{"compound": "OS2TeZn4", "space_group": "P-42m", "method": "GGA-PBEsol", "mixing energy relative to Zn4OS3 and Zn4OTe3 in the P-43m structure [meV/atom]": 46.29}